a (1 1 0)-oriented InPdPtY surface (space group F4̄3m, cubic) (4.7 Å film) was studied in TM, where its work function equals 3.37 eV.